SevenNet-l3i5 (machine-learned potential) gives PtNiTe$_{10}$ [C2/m, No. 12] (-1% biaxial strain in the (001) plane) a total energy per atom referenced to zero strain of 0.806 meV per atom and a mean in-plane stress σ$_∥$ (positive = tensile) of -0.438 GPa. EAM (force field) predicts that D03 AlCu$_3$ (+1.5% biaxial strain in the (110) plane) has a total energy per atom referenced to zero strain of 4.615 meV per atom and a mean in-plane stress σ$_∥$ (positive = tensile) of 3.797 GPa.